Calculations on NaCl-type LaP(0 0 1) (15.1 Å thick) with GGA-PBE yield a γ_surf of 0.59 J/m^2.
Calculations on Ag1 Al2 Cu1(1 0 0) [Imm2] (7.3 Å thick) with PET-MAD-S 1.6 (machine-learned potential) yield a γ_surf of 1.17 J/m^2.
Calculations on B1 PbTe(0 0 1) (19.3 Å thick) with GGA-PBE (remark: doubtful: it includes the strain energy of another functional's geometry) yield a γ_surf of 0.14 J/m^2.
With r²SCAN, we obtain for Hg1 S2 Zn1(10-10) [P6_3mc] (3.4 Å thick) a γ_surf of 0.25 J/m^2.
With MACE-MPA-0 (machine-learned potential), we obtain for Heusler TiCo2Mn(1 1 0) [Fm-3m] (4.1 Å thick) a γ_surf of 1.85 J/m^2.
With GGA-PBE, we obtain for the (001) surface of KF [Fm-3m] (13.6 Å film) a γ_surf of 0.18 J/m^2.
With GGA-PBE, we obtain for Al2 In1 N3(11-20) [P3m1] (8.1 Å thick) a γ_surf of 1.50 J/m^2.
With PET-OMat-S (machine-learned potential), we obtain for Ge1 Zr1(0 1 0) [Pnma] (7.9 Å thick) a γ_surf of 1.44 J/m^2.
With r²SCAN, we obtain for Mo1 W6(1 1 0) [C2/m] (4.3 Å thick) (remark: doubtful: it includes the strain energy of another functional's geometry) a γ_surf of 3.57 J/m^2.
With GGA-PBEsol, we obtain for Ag2 Al1 Cu2(1 1 0) [I4mm] (8.4 Å thick) a γ_surf of 1.27 J/m^2.
Calculations on Al1 In1 P2(1 0 0) [Pmn2_1] (6.0 Å thick) with GGA-PBEsol yield a γ_surf of 0.78 J/m^2.
Calculations on the (1 0 0) facet of rutile (TiO2) (4.6 Å thick) with DFT-LDA yield a γ_surf of 1.11 J/m^2. In the lab, TiO2 (rutile, P42/mnm) shows a mean surface energy of 2.2 J/m² (anhydrous surface).
Calculations on orthorhombic LiGaS2(0 1 0) (7.9 Å thick) with GGA-PBEsol yield a γ_surf of 0.53 J/m^2.
With PET-OMat-S (machine-learned potential), we obtain for the (100) surface of WMoGe2Si2 [C2/m] (16.0 Å film) a γ_surf of 1.62 J/m^2.
With revTPSS, we obtain for Al2 As1 Sb1(1 0 0) [P-4m2] (6.4 Å thick) (remark: doubtful: it includes the strain energy of another functional's geometry) a γ_surf of 0.68 J/m^2.
Calculations on D019 YAl3(0001) (9.1 Å thick) with GGA-PBE (remark: doubtful: it includes the strain energy of another functional's geometry) yield a γ_surf of 1.24 J/m^2.
Calculations on Ga1 In3 Te4(1 0 0) [I-42m] (8.3 Å thick) with GGA-PBEsol yield a γ_surf of 0.20 J/m^2.
With GGA-PBEsol, we obtain for ZB GaAs(1 1 0) (18.3 Å thick) (remark: doubtful: it includes the strain energy of another functional's geometry) a γ_surf of 0.68 J/m^2. In the lab, it shows a surface energy of 0.86 J/m² (zinc-blende, (110) face).
Calculations on Al1 Cu1(0 0 1) [Pmmn] (10.3 Å thick) with PET-OMat-S (machine-learned potential) yield a γ_surf of 1.30 J/m^2.
With SevenNet-0 (machine-learned potential), we obtain for the (111) surface of cubic BaF2 [Fm-3m] (10.9 Å film) a γ_surf of 0.30 J/m^2. In experiments on it, the surface energy is 0.28 J/m² ((111) face, cleavage).
Calculations on Ag1 Br1 Ga1 N1(11-20) [R3m] (10.0 Å thick) with DFT-LDA (remark: doubtful: it includes the strain energy of another functional's geometry) yield a γ_surf of 0.49 J/m^2.
Calculations on the (11-20) surface of Li5In4 [P-3m1] (9.4 Å film) with GGA-PBEsol yield a γ_surf of 0.70 J/m^2.
Calculations on the (010) surface of Ni2GeSi [Pmc21] (11.2 Å film) with BLYP (remark: doubtful: it includes the strain energy of another functional's geometry) yield a γ_surf of 1.47 J/m^2.
Calculations on Ge1 N4 Si2(0 1 0) [P2_1/m] (5.9 Å thick) with MACE-MPA-0 (machine-learned potential) yield a γ_surf of 2.20 J/m^2.